formula, system, functional, remark, result
W replacing Ga near the interface of an amorphous SiO2 layer on amorphous InGaZnO4, 0.3 angstroms inside the InGaZnO4 (amorphous) from interface 1, HSE, one site in one model; the glass itself may hold the carrier, "trap energy E_T − E_V for the +3/+2 transition, with respect to the a-InGaZnO4 valence band 2.01 eV; trap energy E_T − E_V for the +2/+1 transition, with respect to the a-InGaZnO4 valence band 2.52 eV"
N replacing O near the interface of an amorphous Al2O3 layer on amorphous InGaZnO4, "interface 2, depth 1.4 Å into a-Al2O3, 3 aluminum neighbors", r²SCAN, one site in one model; the same calculation in HSE06 missed its lab check, "trap energy E_T − E_V for the 0/-1 transition, with respect to the a-InGaZnO4 valence band 1.34 eV"
interstitial O near the interface of amorphous HfO2 on amorphous InGaZnO4, "0.7 Å into the amorphous InGaZnO4 from interface 1, bonded to 1 In + 1 O at charge +1, bonded to 1 Ga + 1 In + 1 Zn at charge -2", HISS, one site in one model; the glass itself may hold the carrier; includes a wider rearrangement of the stack; the defect moves or rebonds away from this site; not converged with the cell's size; its depth differs with its charge; the same calculation in HSE06 missed its lab check, "trap energy E_T − E_V for the 0/-2 transition, with respect to the a-InGaZnO4 valence band 2.83 eV"